First-principles data

According to HSE12, CuAgSr2As2 in #187 has a computed largest energy gap near the Fermi level of 0.897 eV and a computed electronic gap between occupied and empty levels of 0.897 eV. According to LDA, a neutral Sn-site vacancy in ordered Mg1.5Cd0.5SnO4 in #12 (supercell of 28 atoms) has a net spin magnetisation per cell of 3.999 μB and a largest atomic spin magnetic moment of 0.735 μB.